[DFT-r2SCAN] α-Al2O3 in #167, vacancy-N pair (V_O–N_O), spin magnetic moments of 1 and 0 μB in charge states 0 and -1, respectively (remark: such energies were too low in their lab check): vertical emission energy if radiative (electron capture at charge 0) = 1.67 eV, vertical photoionization energy (electron release from charge -1) = 4.82 eV, vertical emission energy if radiative (hole capture at charge -1) = 2.33 eV, vertical photoionization energy (hole release from charge 0) = 5.48 eV
[DD-r2SCAN] HfZrO4 in #7, oxygen divacancy (V_O–V_O), Hf2Zr1-coordinated O site (⟨d⟩ 2.11 Å) and Hf2Zr2-coordinated O site (⟨d⟩ 2.19 Å), net magnetization 0 μB at charge -2, 1 μB at charge -3 (remark: one charge is never the lowest (negative U); the host also self-traps holes; such values missed their lab check): vertical emission energy if radiative (hole capture at charge -3) = 4.83 eV
[HISS] wurtzite GaN in P63mc, Zn on Ga's site next to a vacancy of Ga, net spin 1 μB at charge +1 and 0 μB at charge 0 (remark: the same atoms are lower as another defect; such values missed their lab check): vertical emission energy if radiative (electron capture at charge +1) = 1.74 eV, vertical photoionization energy (electron release from charge 0) = 3.23 eV, vertical emission energy if radiative (hole capture at charge 0) = 0.83 eV, vertical photoionization energy (hole release from charge +1) = 2.32 eV
[DFT-r2SCAN] 3C-SiC in #216, Co replacing Si (Co_Si), μ_tot(q = 0) = 3 μB, μ_tot(q = -1) = 4 μB, q = 0 in a metastable atomic configuration (remark: a lower electronic state was found; the spin is unsure; such energies were too low in their lab check): vertical emission energy if radiative (electron capture at charge 0) = 0.45 eV, vertical photoionization energy (electron release from charge -1) = 1.09 eV, vertical emission energy if radiative (hole capture at charge -1) = 0.63 eV, vertical photoionization energy (hole release from charge 0) = 1.28 eV
[HISS] monoclinic HfO2 in P21/c, In on Hf's site next to Nb on Hf's site, net spin 1 μB at charge -1 and 2 μB at charge -2, in a metastable form at charge -1 (remark: the pair isn't bound at some charges; the host also self-traps holes; such values missed their lab check): vertical emission energy if radiative (hole capture at charge -2) = 4.29 eV, vertical photoionization energy (hole release from charge -1) = 6.29 eV
[DFT-HSE06] zinc-blende GaAs, H-Ga pair (H_i–Ga_As), spin magnetic moments of 1 and 0 μB in charge states 0 and -1, respectively (remark: such energies were too low in their lab check): vertical emission energy if radiative (electron capture at charge 0) = 0.62 eV, vertical photoionization energy (electron release from charge -1) = 1.08 eV, vertical emission energy if radiative (hole capture at charge -1) = 0.27 eV, vertical photoionization energy (hole release from charge 0) = 0.73 eV
[DD-r2SCAN] β-Ga2O3, vacancy-C pair (V_O–C_O), first O site 3-coordinate by Ga, mean 1.91 Å, second O site 4-coordinate by Ga, mean 2.01 Å, spin-only moments 1 μB (charge +1) and 0 μB (charge 0), charge 0 in a higher-lying local minimum (remark: one charge is never the lowest (negative U); the host also self-traps holes; such values missed their lab check): vertical emission energy if radiative (hole capture at charge 0) = 3.23 eV
[DD-r2SCAN] bixbyite Y2O3, Hf replacing Y (Hf_Y), at the Y site with 6 O neighbors (average distance 2.28 Å), spin moment 1 μB in the 0 charge state and 0 μB in the -1 charge state, with the -1 charge state in a metastable structure (remark: a lower electronic state was found; the host also self-traps holes; such values missed their lab check): vertical emission energy if radiative (hole capture at charge -1) = 5.50 eV